Relaxed structures from a DFT study of Au on W's site at the 1/2⟨111⟩ edge dislocation in W (Im-3m)

They can include metastable forms and reference structures, such as a clean host or a free molecule. Learned potentials proposed many of the starting structures, and made any amorphous part.

The defect in the dipole's cell (AuW608), relaxed in PBEsol with the first 430 atoms held:
609
Lattice="39.8148 0 0 0.4843 31.2347 -2.5757 0 0 7.7272" pbc="T T T"
W 19.298 15.622 -1.289
W 0.711 15.689 -1.291
W 3.355 15.82 -1.294
W 16.659 15.759 -1.286
W 6.01 15.929 -1.294
W 14.012 15.882 -1.284
W 8.679 15.984 -1.291
W 11.351 15.967 -1.287
W 19.429 20.182 -1.291
W 3.272 20.339 -1.292
W 16.762 20.297 -1.286
W 5.967 20.417 -1.292
W 11.377 20.444 -1.288
W 14.076 20.389 -1.286
W 8.672 20.455 -1.29
W 19.688 24.675 -1.297
W 3.152 24.807 -1.289
W 16.925 24.777 -1.291
W 5.909 24.88 -1.291
W 8.663 24.918 -1.29
W 11.415 24.911 -1.289
W 14.168 24.861 -1.289
W 19.92 29.047 -1.291
W 3.028 29.21 -1.289
W 17.08 29.177 -1.29
W 5.849 29.31 -1.29
W 14.257 29.289 -1.29
W 8.653 29.368 -1.291
W 11.45 29.361 -1.29
W 5.374 9.097 -0.057
W 7.901 9.272 -0.063
W 0.574 0.068 -0.001
W 17.627 0.074 -0.002
W 3.426 0.197 -0.001
W 14.772 0.211 -0.003
W 6.273 0.311 -0.003
W 11.928 0.324 0
W 9.102 0.365 -0.002
W 26.237 4.12 -0.001
W 29.012 4.095 0
W 31.789 4.123 0.001
W 23.455 4.192 0
W 34.573 4.195 0
W 20.657 4.295 0.002
W 37.372 4.295 -0.003
W 0.37 4.408 -0.006
W 17.84 4.415 0.005
W 3.21 4.536 -0.01
W 14.991 4.553 0.006
W 6.105 4.687 -0.01
W 12.079 4.715 -0.001
W 9.093 4.819 0
W 23.569 8.638 -0.002
W 26.292 8.576 -0.002
W 29.019 8.553 -0.001
W 31.748 8.574 0.001
W 34.474 8.634 0.002
W 20.855 8.729 0.001
W 37.193 8.722 -0.002
W 18.154 8.838 0.008
W 39.901 8.827 -0.008
W 2.76 8.949 -0.023
W 15.489 8.968 0.026
W 10.375 9.293 0.041
W 29.024 13.022 -0.001
W 31.713 13.048 0.002
W 23.664 13.137 -0.005
W 26.338 13.055 -0.004
W 34.39 13.124 0.003
W 37.052 13.234 0.002
W 21.007 13.252 -0.003
W 18.364 13.384 -0.001
W 39.701 13.363 0
W 2.523 13.502 -0.004
W 15.731 13.528 0.002
W 5.157 13.643 -0.005
W 7.801 13.742 -0.004
W 13.098 13.666 0.002
W 10.452 13.753 0
W 21.111 17.813 -0.002
W 18.472 17.949 0.001
W 2.43 18.047 -0.005
W 5.097 18.148 -0.005
W 15.82 18.071 0.002
W 7.779 18.21 -0.003
W 10.468 18.217 0
W 13.151 18.166 0.002
W 18.644 22.481 -0.005
W 2.308 22.552 -0.002
W 5.031 22.632 -0.004
W 15.933 22.578 -0.001
W 7.758 22.681 -0.003
W 10.486 22.687 -0.001
W 13.212 22.651 0
W 18.875 26.91 -0.005
W 2.158 26.983 0
W 16.072 27.02 -0.002
W 4.952 27.076 -0.002
W 7.733 27.134 -0.003
W 10.508 27.145 -0.002
W 13.285 27.104 -0.001
W 21.919 31.124 0
W 12.895 9.13 0.063
W 7.845 6.914 1.249
W 22.458 2.027 1.288
W 19.623 2.152 1.289
W 39.346 2.193 1.285
W 2.385 2.325 1.284
W 16.77 2.29 1.288
W 13.895 2.44 1.286
W 5.261 2.468 1.286
W 8.141 2.579 1.282
W 11.014 2.568 1.288
W 28.098 6.325 1.287
W 30.85 6.332 1.288
W 22.591 6.436 1.289
W 25.346 6.362 1.287
W 33.605 6.383 1.288
W 19.829 6.534 1.292
W 36.365 6.465 1.286
W 17.058 6.646 1.3
W 39.13 6.564 1.281
W 2.091 6.674 1.271
W 4.908 6.789 1.259
W 14.248 6.765 1.31
W 11.331 6.902 1.325
W 25.418 10.831 1.284
W 28.12 10.79 1.286
W 30.826 10.796 1.288
W 33.528 10.847 1.29
W 22.728 10.913 1.284
W 36.219 10.936 1.29
W 20.054 11.022 1.287
W 38.894 11.047 1.287
W 17.401 11.149 1.293
W 1.731 11.175 1.279
W 4.355 11.326 1.27
W 14.775 11.3 1.302
W 6.958 11.479 1.267
W 9.565 11.543 1.288
W 12.173 11.461 1.306
W 22.818 15.442 1.283
W 20.178 15.576 1.285
W 38.766 15.598 1.287
W 1.592 15.734 1.284
W 17.539 15.714 1.289
W 14.896 15.844 1.292
W 4.239 15.86 1.281
W 12.24 15.945 1.29
W 6.899 15.955 1.283
W 9.57 15.986 1.287
W 20.313 20.139 1.283
W 1.483 20.271 1.284
W 17.653 20.261 1.288
W 4.169 20.369 1.283
W 6.868 20.435 1.285
W 12.278 20.431 1.289
W 14.973 20.361 1.29
W 9.574 20.457 1.287
W 17.845 24.745 1.283
W 4.072 24.835 1.286
W 15.086 24.836 1.286
W 6.828 24.898 1.285
W 9.58 24.921 1.286
W 12.332 24.899 1.287
W 20.871 29.001 1.285
W 1.141 29.131 1.288
W 18.025 29.135 1.285
W 3.97 29.246 1.286
W 6.786 29.336 1.285
W 12.383 29.343 1.285
W 15.196 29.255 1.286
W 9.586 29.374 1.285
W 3.644 8.994 2.544
W 6.228 9.16 2.504
W 8.746 9.3 2.54
W 18.579 0.028 2.575
W 1.525 0.112 2.575
W 4.377 0.238 2.574
W 15.724 0.166 2.573
W 7.218 0.338 2.571
W 12.874 0.291 2.574
W 10.042 0.362 2.574
W 27.163 4.106 2.575
W 29.937 4.099 2.576
W 32.716 4.143 2.576
W 24.384 4.164 2.575
W 35.505 4.226 2.575
W 21.591 4.258 2.577
W 38.308 4.331 2.572
W 1.313 4.449 2.568
W 18.781 4.373 2.579
W 15.946 4.505 2.583
W 4.167 4.583 2.566
W 7.089 4.737 2.574
W 13.058 4.661 2.581
W 10.076 4.81 2.566
W 24.476 8.614 2.573
W 27.2 8.563 2.574
W 29.928 8.555 2.576
W 32.656 8.59 2.577
W 21.758 8.696 2.575
W 35.381 8.661 2.577
W 19.052 8.8 2.581
W 38.098 8.755 2.572
W 0.982 8.865 2.564
W 16.375 8.921 2.593
W 13.754 9.07 2.625
W 11.222 9.255 2.642
W 27.232 13.038 2.573
W 29.921 13.024 2.576
W 24.554 13.105 2.571
W 32.607 13.068 2.578
W 21.891 13.211 2.572
W 35.28 13.158 2.579
W 19.244 13.339 2.574
W 37.936 13.276 2.577
W 0.766 13.408 2.574
W 16.608 13.479 2.577
W 3.401 13.55 2.571
W 13.976 13.623 2.578
W 6.037 13.683 2.571
W 11.336 13.732 2.577
W 8.685 13.758 2.573
W 21.989 17.765 2.572
W 19.353 17.905 2.576
W 0.66 17.966 2.572
W 16.705 18.033 2.577
W 3.317 18.084 2.57
W 14.043 18.138 2.578
W 5.99 18.174 2.571
W 8.675 18.219 2.573
W 11.364 18.205 2.576
W 19.544 22.444 2.569
W 16.838 22.548 2.574
W 3.215 22.581 2.572
W 14.12 22.63 2.576
W 5.939 22.653 2.572
W 8.667 22.688 2.573
W 11.395 22.68 2.575
W 19.814 26.871 2.57
W 3.09 27.016 2.574
W 17.005 26.986 2.572
W 5.88 27.1 2.573
W 8.658 27.144 2.573
W 11.433 27.137 2.574
W 14.212 27.08 2.574
W 20.015 31.216 2.575
W 3.022 6.712 3.841
W 5.87 6.835 3.829
W 5.223 11.382 3.842
W 7.826 11.514 3.846
W 23.399 1.989 3.863
W 20.57 2.109 3.864
W 37.454 2.111 3.861
W 0.48 2.236 3.86
W 17.724 2.243 3.864
W 3.342 2.372 3.86
W 14.856 2.39 3.862
W 6.223 2.512 3.862
W 11.973 2.532 3.86
W 9.099 2.584 3.859
W 26.263 6.345 3.862
W 29.015 6.322 3.863
W 31.768 6.345 3.864
W 23.51 6.408 3.863
W 34.524 6.407 3.863
W 20.75 6.499 3.866
W 37.286 6.497 3.86
W 0.238 6.599 3.854
W 17.984 6.607 3.872
W 15.193 6.724 3.884
W 8.96 6.919 3.85
W 12.319 6.864 3.899
W 26.318 10.813 3.861
W 29.022 10.786 3.862
W 31.728 10.808 3.864
W 23.624 10.882 3.859
W 34.427 10.874 3.866
W 20.943 10.983 3.861
W 37.113 10.971 3.865
W 18.283 11.105 3.866
W 39.78 11.088 3.86
W 2.609 11.222 3.852
W 15.648 11.246 3.874
W 13.041 11.413 3.883
W 10.437 11.53 3.874
W 23.701 15.4 3.858
W 21.058 15.53 3.86
W 39.646 15.643 3.862
W 18.419 15.668 3.863
W 2.473 15.778 3.858
W 15.778 15.802 3.867
W 5.124 15.897 3.857
W 13.127 15.916 3.867
W 7.788 15.974 3.86
W 10.46 15.981 3.864
W 18.542 20.222 3.863
W 2.377 20.306 3.859
W 15.868 20.331 3.865
W 5.068 20.395 3.859
W 7.77 20.447 3.861
W 13.178 20.412 3.865
W 10.476 20.453 3.863
W 18.767 24.71 3.857
W 2.231 24.778 3.863
W 16.005 24.808 3.861
W 4.99 24.859 3.861
W 7.746 24.911 3.861
W 10.498 24.919 3.862
W 13.25 24.882 3.862
W 18.971 29.092 3.86
W 2.086 29.171 3.863
W 16.137 29.217 3.861
W 4.91 29.28 3.861
W 13.319 29.319 3.861
W 7.72 29.356 3.861
W 10.518 29.371 3.861
W 16.676 0.12 5.149
W 5.325 0.277 5.149
W 13.822 0.253 5.149
W 8.161 0.356 5.148
W 36.438 4.259 5.149
W 39.246 4.369 5.146
W 2.259 4.491 5.142
W 5.133 4.634 5.141
W 11.078 4.768 5.137
W 25.384 8.593 5.149
W 39.001 8.79 5.146
W 1.873 8.905 5.135
W 4.513 9.043 5.108
W 7.064 9.223 5.073
W 28.128 13.027 5.149
W 25.445 13.078 5.147
W 22.777 13.173 5.147
W 20.125 13.295 5.148
W 1.645 13.455 5.149
W 4.278 13.598 5.146
W 6.918 13.717 5.147
W 1.544 18.008 5.147
W 4.206 18.118 5.146
W 6.884 18.195 5.147
W 17.742 22.515 5.148
W 4.122 22.608 5.147
W 6.848 22.669 5.148
W 17.939 26.949 5.147
W 6.806 27.119 5.148
W 9.583 27.148 5.149
W 15.141 27.052 5.149
W 39.438 0.025 5.15
W 2.475 0.155 5.151
W 10.984 0.347 5.151
W 25.311 4.14 5.151
W 28.088 4.098 5.151
W 30.863 4.108 5.152
W 22.524 4.224 5.152
W 33.644 4.167 5.151
W 19.72 4.334 5.154
W 16.896 4.459 5.158
W 14.028 4.606 5.156
W 8.095 4.783 5.159
W 28.11 8.556 5.15
W 30.838 8.562 5.152
W 33.565 8.611 5.153
W 22.663 8.666 5.15
W 36.287 8.69 5.151
W 19.952 8.763 5.154
W 17.263 8.878 5.163
W 14.616 9.017 5.187
W 12.057 9.2 5.225
W 9.556 9.3 5.156
W 30.817 13.033 5.152
W 33.499 13.094 5.154
W 36.167 13.195 5.154
W 38.819 13.319 5.152
W 17.486 13.431 5.151
W 14.854 13.577 5.154
W 12.218 13.703 5.154
W 9.568 13.762 5.15
W 20.233 17.86 5.15
W 17.589 17.992 5.153
W 14.932 18.106 5.154
W 9.572 18.221 5.15
W 12.259 18.189 5.153
W 15.027 22.606 5.151
W 9.577 22.69 5.15
W 12.304 22.668 5.151
W 4.022 27.047 5.15
W 12.358 27.123 5.15
W 20.968 31.17 5.151
W 21.515 2.067 6.44
W 18.675 2.197 6.44
W 38.399 2.151 6.436
W 1.431 2.28 6.436
W 15.814 2.339 6.439
W 4.301 2.42 6.437
W 12.933 2.49 6.436
W 7.182 2.55 6.436
W 10.057 2.582 6.439
W 27.181 6.332 6.438
W 29.933 6.325 6.439
W 24.428 6.383 6.439
W 32.686 6.362 6.44
W 35.444 6.435 6.438
W 21.671 6.467 6.441
W 38.208 6.53 6.435
W 1.163 6.636 6.426
W 18.907 6.569 6.446
W 3.961 6.749 6.413
W 6.849 6.882 6.393
W 27.219 10.799 6.437
W 29.924 10.788 6.439
W 32.629 10.825 6.441
W 21.835 10.947 6.436
W 24.52 10.855 6.435
W 35.324 10.903 6.442
W 38.005 11.008 6.439
W 0.849 11.131 6.433
W 19.167 11.063 6.44
W 16.523 11.196 6.447
W 3.483 11.273 6.424
W 6.089 11.435 6.417
W 8.694 11.537 6.429
W 21.938 15.485 6.435
W 37.886 15.553 6.44
W 16.128 6.685 6.456
W 13.293 6.811 6.466
W 10.273 6.922 6.451
W 13.906 11.357 6.457
W 11.304 11.501 6.455
W 29.923 19.7 -1.282
W 27.311 19.758 -1.303
W 32.523 19.791 -1.262
W 24.706 19.905 -1.301
W 35.135 19.947 -1.266
W 22.08 20.05 -1.295
W 37.76 20.104 -1.28
W 0.597 20.233 -1.289
W 28.142 24.323 -1.337
W 25.257 24.446 -1.311
W 34.63 24.475 -1.258
W 22.452 24.559 -1.306
W 37.432 24.603 -1.274
W 0.389 24.715 -1.284
W 28.514 28.654 -1.297
W 31.393 28.665 -1.293
W 25.635 28.777 -1.292
W 34.269 28.796 -1.296
W 22.767 28.916 -1.292
W 37.151 28.954 -1.289
W 40.006 29.089 -1.287
W 31.747 24.293 -1.227
W 29.032 17.486 0.002
W 31.684 17.517 0.01
W 26.384 17.552 0
W 34.325 17.632 0.006
W 23.747 17.676 -0.004
W 36.959 17.778 0.004
W 39.597 17.92 -0.002
W 29.103 21.929 -0.034
W 26.585 22.079 -0.05
W 23.996 22.234 -0.027
W 36.742 22.328 0.021
W 21.339 22.363 -0.012
W 39.417 22.452 0.005
W 30.428 26.391 -0.013
W 27.429 26.508 -0.006
W 33.433 26.574 -0.01
W 24.529 26.66 -0.011
W 36.324 26.742 0.005
W 21.689 26.788 -0.01
W 39.16 26.872 0.003
W 27.603 30.904 -0.006
W 30.428 30.872 -0.005
W 24.764 31.002 0
W 33.262 30.954 -0.004
W 36.11 31.077 -0.004
W 38.968 31.214 -0.002
W 31.59 21.984 0.089
W 34.121 22.174 0.059
W 29.104 24.263 1.24
W 25.275 1.93 1.285
W 28.079 1.874 1.287
W 30.873 1.881 1.286
W 33.68 1.956 1.286
W 36.506 2.067 1.286
W 25.471 15.333 1.282
W 28.135 15.266 1.287
W 30.807 15.269 1.291
W 33.473 15.341 1.295
W 36.125 15.459 1.293
W 28.182 19.729 1.281
W 30.79 19.722 1.312
W 33.396 19.836 1.317
W 25.574 19.851 1.27
W 22.957 20.003 1.278
W 36.005 20.005 1.303
W 38.64 20.15 1.292
W 26.201 24.405 1.252
W 32.708 24.389 1.328
W 23.38 24.52 1.267
W 35.565 24.523 1.307
W 20.607 24.635 1.277
W 38.359 24.643 1.299
W 1.309 24.748 1.289
W 26.599 28.73 1.285
W 29.466 28.651 1.271
W 32.357 28.715 1.274
W 23.72 28.869 1.285
W 35.236 28.853 1.285
W 38.106 29.002 1.288
W 27.42 22.017 2.517
W 24.866 22.184 2.54
W 31.475 26.548 2.507
W 27.266 17.521 2.576
W 29.917 17.488 2.582
W 32.566 17.549 2.585
W 24.624 17.628 2.573
W 35.204 17.677 2.582
W 37.837 17.827 2.577
W 29.904 21.97 2.599
W 34.988 22.225 2.617
W 22.227 22.323 2.561
W 37.63 22.373 2.589
W 0.503 22.488 2.578
W 28.44 26.462 2.582
W 25.492 26.612 2.565
W 34.407 26.64 2.583
W 22.631 26.745 2.566
W 37.272 26.787 2.581
W 40.1 26.912 2.577
W 28.547 30.885 2.57
W 31.369 30.893 2.575
W 25.712 30.964 2.574
W 34.208 30.99 2.573
W 22.864 31.086 2.576
W 37.063 31.124 2.572
W 32.428 22.051 2.665
W 26.439 19.795 3.846
W 27.162 24.348 3.823
Au 30.648 24.34 3.757
W 24.321 24.484 3.838
W 26.212 1.905 3.862
W 29.011 1.867 3.862
W 31.808 1.902 3.861
W 34.621 1.99 3.863
W 26.357 15.303 3.86
W 29.026 15.258 3.863
W 31.697 15.285 3.869
W 34.359 15.376 3.87
W 37.007 15.503 3.867
W 29.051 19.718 3.858
W 31.658 19.761 3.895
W 34.265 19.888 3.888
W 23.832 19.953 3.852
W 21.2 20.095 3.858
W 36.882 20.055 3.875
W 39.525 20.193 3.865
W 33.701 24.411 3.897
W 21.529 24.596 3.851
W 36.504 24.564 3.882
W 39.282 24.679 3.869
W 27.554 28.695 3.854
W 30.431 28.653 3.857
W 24.675 28.826 3.859
W 33.317 28.756 3.863
W 36.196 28.906 3.863
W 21.814 28.96 3.861
W 39.058 29.046 3.863
W 25.505 17.588 5.149
W 22.87 17.721 5.149
W 28.257 21.953 5.111
W 25.73 22.132 5.108
W 23.116 22.28 5.132
W 20.444 22.403 5.143
W 32.427 26.503 5.133
W 26.456 26.564 5.136
W 23.579 26.703 5.14
W 20.747 26.831 5.144
W 26.66 30.93 5.149
W 29.489 30.871 5.145
W 32.313 30.917 5.149
W 35.159 31.033 5.149
W 38.015 31.168 5.149
W 28.149 17.497 5.153
W 30.801 17.497 5.157
W 33.446 17.587 5.159
W 36.082 17.728 5.157
W 38.716 17.874 5.151
W 30.76 21.997 5.202
W 33.282 22.099 5.234
W 35.865 22.276 5.182
W 38.524 22.415 5.16
W 1.406 22.521 5.152
W 29.413 26.434 5.167
W 35.365 26.69 5.155
W 38.219 26.831 5.156
W 1.221 26.948 5.152
W 23.814 31.043 5.151
W 27.146 1.885 6.438
W 29.942 1.872 6.439
W 32.742 1.925 6.438
W 24.337 1.961 6.438
W 35.562 2.027 6.438
W 27.247 15.283 6.436
W 29.917 15.26 6.441
W 32.586 15.309 6.445
W 24.586 15.367 6.435
W 35.243 15.416 6.446
